Calculated properties

Calculations on TlAgV2O7 [C2] with hybrid DFT (HSE06) yield a V/N of 14.7 Å³ per atom.

With DFT (r2SCAN), we obtain for aluminum monophosphide [Pbam] a V/N of 20.8 Å³ per atom.